[optB88-vdW] As4Ba3Bi (Immm): ΔH_f = -0.9 eV atom⁻¹
[MACE-MPA-0 (machine-learned potential)] AgAl3NiRh (Amm2): ΔH_f = -0.6 eV atom⁻¹
[DFT-LDA] CoNiRuSi6 (P3m1) (remark: doubtful: it includes the strain energy of another functional's geometry): ΔH_f = -0.5 eV atom⁻¹
[r2SCAN meta-GGA] CdGaSc (P-6m2): ΔH_f = -0.4 eV atom⁻¹
[r2SCAN meta-GGA] AgGdOSe (P4/nmm): ΔH_f = -2.1 eV atom⁻¹
[DFT (PBEsol)] TaPt2Pd (Pmmn): ΔH_f = -0.7 eV atom⁻¹
[DFT (PBEsol)] Ba2AsH (P4/nmm): ΔH_f = -0.9 eV atom⁻¹
[rVV10] S7SeSn2Ta2 (P3m1): ΔH_f = -0.7 eV atom⁻¹
[MS-PBEl] Hf6GeSi (Pm-3): ΔH_f = -0.3 eV atom⁻¹
[SCAN] Pt3V2Zn (P4/mmm) (remark: doubtful: it includes the strain energy of another functional's geometry): ΔH_f = -0.8 eV atom⁻¹
[DFT (PBEsol)] Hf2Si3Ti2 (C2/m): ΔH_f = -0.6 eV atom⁻¹
[RPA@r2SCAN] Ag2AuIn (P4/mmm): ΔH_f = -0.1 eV atom⁻¹